Computed values

Q: What does DFT-r2SCAN give for the (101) surface of Li₂Zn₃GeP₄ (P-42m) (remark: may be polar)?
A: The γ_surf is 0.70 J/m2.

Task: estimate the DFT-r2SCAN result for the (10-11) surface of BeGaBO₄ (R-3).
Answer: γ_surf 1.21 J/m2

Q: What does DFT-r2SCAN give for the (210) surface of LuRh₂In intermetallic (Fm-3m)?
A: The γ_surf is 1.76 J/m2.

Q: What does DFT-r2SCAN give for the (014) surface of GaGeSi₃As (P2₁2₁2₁)?
A: The γ_surf is 1.10 J/m2.